Calculated properties

| compound | space group | case | functional | remark | result |
|---|---|---|---|---|---|
| TaVGa$_2$ | Amm2, no. 38 | under biaxial strain of +1.6% in the (001) plane | r2SCAN | - | density of states within about 0.2 eV of the Fermi level 0.334 states/eV per atom; mean Fermi velocity 3.349 10⁵ m/s |
| TaNbMoNi | F$\bar{4}$3m, no. 216 | constrained to the TaNbMoRh lattice | PBEsol | - | density of states within about 0.2 eV of the Fermi level 1.167 states/eV per atom; mean Fermi velocity 3.062 10⁵ m/s; largest spin moment on one atom 0.000 μB; Drude plasma energy (mean over directions) 5.377 eV; resistivity times mean free path, ρλ (mean over directions) 6.677 10⁻¹⁶ Ω m² |
| YRh3B2 | P6/mmm | - | WC | - | density of states within about 0.2 eV of the Fermi level 0.391 states/eV per atom |
| orthorhombic PtSi | Pnma | +2% uniaxial strain along [001], other dimensions held | r²SCAN+SOC | - | density of states within about 0.2 eV of the Fermi level 0.247 states/eV per atom; energy relative to the unstrained cell 5.612 meV/atom; uniaxial stress, positive in tension 5.720 GPa |
| HfZrNbTe$_6$ | P3m1, no. 156 | under biaxial strain of +0.8% in the (0001) plane | HSE03 | - | density of states within about 0.2 eV of the Fermi level 0.381 states/eV per atom |
| Sc$_2$PdAg | P4/mmm, no. 123 | - | HSE06 | - | density of states within about 0.2 eV of the Fermi level 0.574 states/eV per atom; mean Fermi velocity 6.445 10⁵ m/s; shear modulus (Hill average) 36.72 GPa; Young's modulus (Hill average) 97.84 GPa; elastic constant C11 147.6 GPa; elastic constant C12 73.21 GPa |
| SrVO$_2$ | R$\bar{3}$m, no. 166 | constrained to the CaVO$_2$ lattice | r2SCAN | - | density of states within about 0.2 eV of the Fermi level 0.761 states/eV per atom; mean Fermi velocity 0.560 10⁵ m/s; spin polarisation near the Fermi level 92.34 %; largest spin moment on one atom 2.261 μB |
| PtCu$_3$ | Cmmm, no. 65 | constrained to the PtPd$_3$ lattice | PBEsol | - | density of states within about 0.2 eV of the Fermi level 0.447 states/eV per atom; mean Fermi velocity 5.813 10⁵ m/s; Drude plasma energy (mean over directions) 5.697 eV; resistivity times mean free path, ρλ (mean over directions) 10.38 10⁻¹⁶ Ω m² |
| SrRhAl4Si2 | P4/mmm | - | r2SCAN | - | density of states within about 0.2 eV of the Fermi level 0.210 states/eV per atom; shear modulus (Hill average) 60.30 GPa; Young's modulus (Hill average) 149.5 GPa; elastic constant C11 173.5 GPa; elastic constant C12 51.38 GPa; elastic constant C13 61.66 GPa |
| LaRuZn | P$\bar{6}$m2, no. 187 | - | WC | - | density of states within about 0.2 eV of the Fermi level 0.621 states/eV per atom |
| ScRh$_2$NiB | P4/mmm, no. 123 | under biaxial strain of -1.5% in the (110) plane | r2SCAN | - | density of states within about 0.2 eV of the Fermi level 0.055 states/eV per atom; energy relative to the unstrained cell 6.453 meV/atom; mean in-plane stress, positive in tension -5.360 GPa |
| Ni$_4$MnGe$_3$ | Im$\bar{3}$m, no. 229 | - | PBEsol | not the ground state | density of states within about 0.2 eV of the Fermi level 0.588 states/eV per atom; spin polarisation near the Fermi level -5.50 %; shear modulus (Hill average) 36.42 GPa; Young's modulus (Hill average) 102.0 GPa; elastic constant C11 187.2 GPa; elastic constant C12 163.1 GPa |
| ScGeS | P4/nmm, no. 129 | - | rev-vdW-DF2 | - | density of states within about 0.2 eV of the Fermi level 0.337 states/eV per atom |
| ordered WSi$_{0.5}$Ge$_{0.5}$ | P2/m, no. 10 | - | r2SCAN | - | density of states within about 0.2 eV of the Fermi level 0.607 states/eV per atom; mean Fermi velocity 6.975 10⁵ m/s |
| IrRhZnSn | F-43m | - | r²SCAN+rVV10+SOC | - | density of states within about 0.2 eV of the Fermi level 0.500 states/eV per atom; mean Fermi velocity 3.970 10⁵ m/s |
| Mo3Al5 | Fmm2 | on the lattice of Ti3Al5 | AM05 | - | density of states within about 0.2 eV of the Fermi level 0.516 states/eV per atom |
| Bi$_3$Sb$_2$Te | P$\bar{3}$m1, no. 164 | - | r2SCAN | - | density of states within about 0.2 eV of the Fermi level 0.578 states/eV per atom |
| Hf2TaCN2 | I4mm | - | HSE12s+SOC | - | density of states within about 0.2 eV of the Fermi level 0.233 states/eV per atom |
| SnGe$_2$Pb$_2$ | Cm, no. 8 | - | TPSS | - | density of states within about 0.2 eV of the Fermi level 0.167 states/eV per atom |
| BaLaCu$_2$Ge$_2$ | P4mm, no. 99 | - | BEEF-vdW | - | density of states within about 0.2 eV of the Fermi level 0.514 states/eV per atom |
| Ta$_3$MoW$_4$ | P4/mmm, no. 123 | - | LAK | - | density of states within about 0.2 eV of the Fermi level 0.540 states/eV per atom |
| NbMoN | P4/nmm, no. 129 | under biaxial strain of +2% in the (001) plane, other dimensions fixed | PBEsol | - | density of states within about 0.2 eV of the Fermi level 0.330 states/eV per atom; energy relative to the unstrained cell 22.47 meV/atom; mean in-plane stress, positive in tension 13.89 GPa |
| HfNbSiN | R3m | - | HSE12 | - | density of states within about 0.2 eV of the Fermi level 0.150 states/eV per atom; mean Fermi velocity 4.361 10⁵ m/s |
| TaVMoRh | F-43m | - | vdW-DF2 | - | density of states within about 0.2 eV of the Fermi level 1.434 states/eV per atom; mean Fermi velocity 2.198 10⁵ m/s |
| CaMgAgGa | F$\bar{4}$3m, no. 216 | - | PBEsol | - | density of states within about 0.2 eV of the Fermi level 0.471 states/eV per atom; mean Fermi velocity 7.406 10⁵ m/s; shear modulus (Hill average) 21.78 GPa; Young's modulus (Hill average) 57.29 GPa; elastic constant C11 68.25 GPa; elastic constant C12 43.33 GPa |
| Ba$_2$MgIn$_3$ | Cm, no. 8 | under biaxial strain of -1.5% in the (001) plane | r²SCAN+SOC | - | density of states within about 0.2 eV of the Fermi level 0.476 states/eV per atom |
| IrCu2Al | I4/mmm | on the lattice of NiCu2Al | r²SCAN+rVV10 | - | density of states within about 0.2 eV of the Fermi level 0.437 states/eV per atom; mean Fermi velocity 5.859 10⁵ m/s |
| gamma-TiCu | P4/nmm, no. 129 | sheared by +4.5% between the [100] and [001] axes | TM | - | density of states within about 0.2 eV of the Fermi level 0.606 states/eV per atom; mean Fermi velocity 3.734 10⁵ m/s; energy relative to the unstrained cell 8.919 meV/atom; shear stress 4.360 GPa |
| RuCu$_2$Ag | P3m1, no. 156 | - | TASK | - | density of states within about 0.2 eV of the Fermi level 0.714 states/eV per atom; mean Fermi velocity 4.788 10⁵ m/s |
| Ag$_5$Cu$_3$ | P4/mmm, no. 123 | uniaxial strain ε = +0.75% along [110] | rMS-RPBEl | - | density of states within about 0.2 eV of the Fermi level 0.277 states/eV per atom |
| LaCr$_2$Si$_2$C | P4/mmm, no. 123 | [001] axis strained by +1%, remaining dimensions unchanged | LDA | - | density of states within about 0.2 eV of the Fermi level 0.731 states/eV per atom; energy relative to the unstrained cell 1.196 meV/atom; uniaxial stress, positive in tension 2.816 GPa |
| CoAl$_3$ | Cmcm, no. 63 | - | LDA | - | density of states within about 0.2 eV of the Fermi level 0.441 states/eV per atom |